DFT results

With HSE06, we obtain for Mo3NbSe4Te4 in P3m1 an electronic density of states near the Fermi level (within about 0.4 eV) of 0.256 states/eV per atom.
Calculations on Al3Ru4B2 in P4/mmm with BEEF-vdW yield an electronic density of states near the Fermi level (within about 0.4 eV) of 0.282 states/eV per atom.
Calculations on Zn substituting for Mg in Mg2ScPd in Cmcm (1 in 12) with GGA-PBEsol yield an electronic density of states near the Fermi level (within about 0.4 eV) of 0.627 states/eV per atom.
Calculations on La8GeTe4S3 in R-3m with GGA-PBEsol yield an electronic density of states near the Fermi level (within about 0.4 eV) of 0.479 states/eV per atom.
With GGA-PBEsol, we obtain for C14 Laves phase Co2Ta an electronic density of states near the Fermi level (within about 0.4 eV) of 1.413 states/eV per atom and a largest single-site spin moment (m_max) of 0.000 μ_B.
Calculations on neutral antisite platinum on the iridium sublattice in IrPtBaGe2 in I-4m2 (25 atoms per supercell) with HSE06 yield an electronic density of states near the Fermi level (within about 0.4 eV) of 0.364 states/eV per atom.
With r²SCAN, we obtain for phosphorus replacing carbon (next to 4 Si) in WSi2C3 in P3m1 (1 in every 12 substituted) an electronic density of states near the Fermi level (within about 0.4 eV) of 0.304 states/eV per atom.
Calculations on barium replacing strontium (next to 4 Ag and 3 Ga) in GaAgSr2 in Amm2 (1 in every 12 substituted) with BEEF-vdW yield an electronic density of states near the Fermi level (within about 0.4 eV) of 0.818 states/eV per atom.
With r²SCAN, we obtain for SnSeTe in Pnma an electronic density of states near the Fermi level (within about 0.4 eV) of 0.239 states/eV per atom.
Calculations on InMg4Sr2Ge3 in P-4m2 with HISS yield an electronic density of states near the Fermi level (within about 0.4 eV) of 0.194 states/eV per atom.
With GFN1-xTB (tight binding), we obtain for TiMo3S6Se2 in Pmm2 (remark: doubtful: it relaxed to a cell whose proportions differ from the given one's by over 8%) an electronic density of states near the Fermi level (within about 0.4 eV) of 0.507 states/eV per atom.
Calculations on oxygen replacing nitrogen (site 6 of 7) in VZrHf5N7 in R3m (x_O = 14.3%) with r2SCAN+D3(BJ)-ATM (remark: not the ground state; doubtful) yield an electronic density of states near the Fermi level (within about 0.4 eV) of 0.415 states/eV per atom.